Calculated properties

Crystal, Case, Theory, Remark, Result
cyclo[C(CH2)CHCHCHCH]* → cyclo[C(CH)CHCHCHCH]* + H* on Ir(100), -, RPBE//rev-vdW-DF2, not checked against measurements, ΔE of reaction with adsorbates at infinite separation 0.24 eV
the reactant complex of the gas-phase protolysis BCl3 + (CH3)3CNH2 → BCl2NHC(CH3)3 + HCl, singlet, PW6B95-D3(BJ)//ωB97X-D3(BJ), not checked against measurements, relative enthalpy ΔH at 298 K (isolated reactants taken as zero) -105.2 kJ mol⁻¹
a-In–Ga–Zn–O with cation ratio In:Ga:Zn = 10:1:1, "O atom (bonded to 2 In and 1 Ga; 3.69 Å from the defect) at an O vacancy (charge +2; the missing O was bonded to 2 In and 1 Ga; nearest metals Ga at 2.1 Å, In at 2.4 Å, In at 2.4 Å, Zn at 2.9 Å and In at 3.5 Å)", r2SCAN, such values missed their lab check; a learned potential made the glass, ¹⁷O quadrupolar coupling constant C_Q 5.81 MHz; EFG asymmetry parameter η 0.37
"hydroxylated α-Al2O3(0001), with 15.3 bridging OH per nm²", "C atom (in a molecule with no bond to the surface; bonded to 2 H and 2 C; one of 2 alike) of intact adsorbed tricarbonyl(1,3-cyclohexadiene)ruthenium, coverage 0.73 per nm²", HSE06 ΔSCF on r²SCAN+rVV10 geometries, not checked against measurements, core-level C 1s binding-energy shift (relative to C bonded to 2 H and 2 C in gaseous Ru(chd)(CO)3) -0.79 eV